DFT results

We ran r²SCAN on Sr₃In₄Ga₂As₆ (P6₃mc, hexagonal) and found that its formation energy is -0.78 eV/atom.